Simulation summary

When LaGeBi in Cmcm (pair: Bi Ge) is calculated with a learned potential, the ML-potential energy change for the most favourable interchange of two atoms (ML-relaxed cells, not DFT-relaxed) is 0.26 eV and the ΔE of the lowest-energy other atomic arrangement vs. the reference crystal by machine-learning force field (minimal cells, or any cell if clearly more stable than the reference, MLFF-relaxed and not DFT-relaxed) is 77 meV/atom. When Zr₆ZnIn₅ in #65 (pair: In Zn) is calculated with a learned potential, the ML-potential energy change for the most favourable interchange of two atoms (ML-relaxed cells, not DFT-relaxed) is 0.04 eV and the ΔE of the lowest-energy other atomic arrangement vs. the reference crystal by machine-learning force field (minimal cells, or any cell if clearly more stable than the reference, MLFF-relaxed and not DFT-relaxed) is -2 meV/atom.